DFT results

| Formula | Symmetry | Theory | Bulk modulus [GPa] |
|---|---|---|---|
| hexagonal K1 Se2 Ta1 | No. 194 | DFT (LDA) | 73 |